RPBE//rev-vdW-DF2 predicts that CHCCHCHCC(a) → CCHCHCC(a) + CH(a) on the ruthenium (10-11) surface has an activation energy from the adsorbed reactant of 0.90 eV.
RPBE//rev-vdW-DF2 gives the reaction BH2N(CH3)2* → BHN(CH3)2* + H* on Mo(321) an activation energy from the adsorbed reactant of 0.41 eV and a TS energy vs. gas-phase reactant of -0.91 eV.
optB88-vdW//rev-vdW-DF2 predicts that the reaction RhF* → Rh* + F* on Rh(111) precovered with 6.0 N per nm² (1.01 nm² cell) (remark: the same calculation in rev-vdW-DF2 missed its lab check on clean surfaces' barriers; the layer has a lower arrangement that the search missed) has an activation energy from the adsorbed reactant of 0.77 eV, an activation energy of the reverse reaction from the separately adsorbed products of 0.38 eV and a coverage-induced shift of the transition-state energy from its clean-surface value, both relative to the gas phase of 0.08 eV.
rev-vdW-DF2 gives the reaction CCO* → CO* + C* on Ir(111) precovered with 3.9 CO per nm² (1.03 nm² cell) (remark: this method missed its lab check on clean surfaces' barriers) an activation energy from the adsorbed reactant of 0.67 eV, an activation energy of the reverse reaction from the separately adsorbed products of 1.17 eV and a coverage-induced shift of the transition-state energy from its clean-surface value, both relative to the gas phase of 0.34 eV.